DFT results

r2SCAN predicts that a (21-31)-oriented surface of hexagonal ScCo3Si2 (P6/mmm) (non-spin-polarized) has a γ_surf of 2.4 J/m^2.

r2SCAN predicts that a (121)-oriented surface of orthorhombic Sr2SiS4 (Pnma) has a γ_surf of 0.5 J/m^2.

r2SCAN gives a (2-10)-oriented surface of triclinic Cu13Si2 (P-1) a γ_surf of 1.4 J/m^2.

r2SCAN predicts that a (310)-oriented surface of monoclinic Th3Pd2Si4 (C2/m) has a γ_surf of 1.3 J/m^2.

r2SCAN predicts that a (40-1)-oriented surface of monoclinic Bi5TiNbWO15 (C2) has a γ_surf of 0.8 J/m^2.

r2SCAN gives a (001)-oriented surface of tetragonal ZrAs (I4_1md) a γ_surf of 1.7 J/m^2.

r2SCAN predicts that a (110)-oriented surface of monoclinic Cu2In2SeS3 (C2) has a γ_surf of 0.5 J/m^2.

PBEsol predicts that a (11-1)-oriented surface of triclinic Ba8Sr7Bi8In8IrO48 (P1) has a γ_surf of 0.9 J/m^2.

PBEsol predicts that a (331)-oriented surface of inverse Heusler Fe2CoSi has a γ_surf of 2.8 J/m^2.

r²SCAN+rVV10 gives a (11-26)-oriented surface of rhombohedral NdAg3Te3 (R-3) a γ_surf of 0.5 J/m^2.

r2SCAN predicts that the (11-3) surface of Na2Mg2O3 (P21/c) has a γ_surf of 1.0 J/m^2.

r2SCAN gives a (310)-oriented surface of cubic RhBe (Pm-3m) a γ_surf of 2.5 J/m^2.

r2SCAN gives the (001) surface of Ca3NBr3 (P21/m) a γ_surf of 0.1 J/m^2.

r2SCAN gives a (210)-oriented surface of orthorhombic NiGe (Pnma) (non-spin-polarized) a γ_surf of 1.4 J/m^2.

r2SCAN gives a (110)-oriented surface of triclinic CaRuO4 (P-1) a γ_surf of 0.6 J/m^2.

r2SCAN predicts that a (130)-oriented surface of orthorhombic ScTi2PN (Cmcm) has a γ_surf of 1.5 J/m^2.